Calculated properties

Compound	Symmetry	Case	Functional	Remark	Result	lab value
Ba2HfTaO6	P4/mmm	-	r2SCAN	doubtful: the k-mesh, or the interpolation on it, may be too coarse	density of states within about 0.2 eV of the Fermi level 0.205 states/eV per atom	-
ferroelectric lithium niobate	-	+6.75% shear strain between [1-100] and [0001]	PET-MAD-S 1.6 (machine-learned potential)	-	energy relative to the unstrained cell 8.658 meV/atom; shear stress 3.873 GPa	-
cubic vanadium dioxide	Fm3̄m	at 6 GPa	WC	-	calculated band gap 0.00 eV	VO2 (monoclinic M1, P21/c) at ambient pressure: band gap 0.7 eV (approximate, insulating phase below 68 C)
monoclinic CaSeS	Cc	-	PBE	-	volume 24.5 Å³/atom	-